PdTe (10-11) (P63/mmc)/As2Se3 (010) (P21/c) interface by r²SCAN+rVV10 (remark: this method failed a lab check: work of separation) -> work of separation 0.684 J/m²
Li (110) (Im-3m)/Hf5Te4 (110) (I4/m) interface by r²SCAN+rVV10 -> work of separation 0.999 J/m², shortest distance across 2.60 Å, contact potential -0.226 eV
I4/mmm SrO2(001) on P2/c MgWO4(110) by r²SCAN+rVV10 -> work of separation 0.488 J/m², shortest distance across 1.93 Å, interface dipole -0.805 eV
Re (0001) (P63/mmc)/CaCrO4 (100) (I41/amd) interface by r²SCAN+rVV10 (remark: this method failed a lab check: work of separation) -> work of separation 1.66 J/m²
Fm-3m RbH(100) on Pm-3m BaSnO3(100), fit 2 by r²SCAN+rVV10 -> work of separation 1.99 J/m², shortest distance across 1.88 Å, interface dipole -3.17 eV
SmSF (001) (P4/nmm)/KMnF3 (100) (Pm-3m) interface by r²SCAN+rVV10 -> work of separation 0.629 J/m², shortest distance across 2.39 Å, interface dipole 1.18 eV
Fm-3m Al(100) on Fm-3m VN(100) by r²SCAN+rVV10 -> work of separation 1.96 J/m², shortest distance across 1.94 Å, contact potential 0.706 eV
ZrRu (110) (Pm-3m)/Si2N2O (010) (Cmc21) interface by r²SCAN+rVV10 (remark: this method failed a lab check: work of separation) -> work of separation 3.05 J/m²
Dy2O3 (110) (Ia-3)/GaGeTe (0001) (R-3m) interface by r²SCAN+rVV10 -> work of separation 0.389 J/m², shortest distance across 2.97 Å, interface dipole -0.154 eV
InGaN2 (110) (Pmc21) [wurtzite (10-10)]/BaGeO3 (001) (P212121) interface by r²SCAN+rVV10 -> work of separation 1.33 J/m², shortest distance across 1.96 Å, interface dipole 1.65 eV
Ca2SnO4 (111) (Pbam)/AgAuF4 (101) (I4/mcm) interface by r²SCAN+rVV10 -> work of separation 0.968 J/m², shortest distance across 1.99 Å, interface dipole -1.59 eV
Na (110) (Im-3m)/Cs2ZrCl6 (110) (Fm-3m) interface by r²SCAN+rVV10 (remark: this method failed a lab check: work of separation) -> work of separation 0.302 J/m²